* Zn5S3Se2 (C2): r2SCAN+D4 static dielectric constant 8.8